Computed values

| Compound | Space group | Case | Theory | Remark | Specific surface energy [J/m2] |
|---|---|---|---|---|---|
| (010) Ta2ZrC3 surface | C2/c, monoclinic | 4.8 Å film | PET-OMat-S (machine-learned potential) | - | 2.9 |
| KSrRhH6 | F-43m | (110) surface, 8.1 Å film | r²SCAN | - | 0.5 |
| TiIrCoAl | P4mm | (110) surface, 4.3 Å film | r²SCAN | - | 2.0 |
| (010) NbScO4 surface | C2/c, monoclinic | 5.2 Å film | HSE | doubtful: the cells may differ in a second way, such as a distortion that only some of them made, so their differences needn't come from the stated change | 1.0 |
| (100) W5NbTa2 surface | I4/mmm, tetragonal | 4.5 Å film | HSE | doubtful: it includes the strain energy of another functional's geometry | 3.3 |
| RuCo4Al5 | P4/mmm | (110) surface, 8.1 Å film | GGA-PBEsol | - | 2.5 |
| (11-20) Ni2PdCo3 surface | P-6m2, hexagonal | 7.6 Å film | GGA-PBEsol | - | 2.4 |
| (110) AgAuZr4 surface | P4/mmm, tetragonal | 9.2 Å film | r2SCAN+rVV10+SOC | doubtful: it includes the strain energy of another functional's geometry | 2.0 |
| (11-20) Zr2CS MAX phase surface | - | 6.8 Å film | PET-MAD-S 1.6 (machine-learned potential) | - | 2.3 |
| (10-11) Sn6V6Hf surface | P6/mmm, hexagonal | 8.3 Å film | r²SCAN | - | 1.5 |
| (100) CuWTi surface | P4/nmm, tetragonal | 4.7 Å film | EAM (force field) | - | 2.1 |
| La3InSn3 | C2/m | (100) surface, 11.4 Å film | r2SCAN+D3(BJ) | - | 0.9 |
| (11-20) Al4RhYGe2 surface | R-3m, rhombohedral | 6.1 Å film | optB88-vdW | doubtful: it includes the strain energy of another functional's geometry | 1.3 |
| (010) Cu2BaP4 surface | Fddd, orthorhombic | 12.6 Å film | GGA-PBEsol | - | 0.8 |
| ZrCoSi | Pnma | (100) surface, 12.8 Å film | PET-OMat-S (machine-learned potential) | - | 2.2 |
| (010) SrH2PbO2Br2 surface | Cm, monoclinic | 10.1 Å film | HSE | - | 0.4 |
| (10-10) Al3NiTi2 surface | P63/mmc, hexagonal | 13.2 Å film | GGA-PBEsol | - | 1.9 |
| (110) Heusler GaCu2Sc surface | - | 4.3 Å film | HSE | doubtful: it includes the strain energy of another functional's geometry | 1.4 |
| (100) HgGeSe surface | P21/m, monoclinic | 3.9 Å film | GGA-PBEsol | - | 0.2 |
| (110) Al2Sr3Ge4 surface | C2/m, monoclinic | 7.9 Å film | MACE-MPA-0+D3(BJ) (machine-learned potential) | - | 0.9 |
| LaCoAl | P21/c | (100) surface, 9.4 Å film | r²SCAN | - | 0.9 |
| (0001) Mo6Ta surface | R-3m, rhombohedral | 12.7 Å film | r²SCAN | - | 3.4 |
| (001) IrK2Br6 surface | C2/m, monoclinic | 5.9 Å film | HSE | doubtful: it includes the strain energy of another functional's geometry | 0.0 |
| C40 TiSi2 | P6222 | (0001) surface, 4.4 Å film | WC | doubtful: it includes the strain energy of another functional's geometry | 2.0 |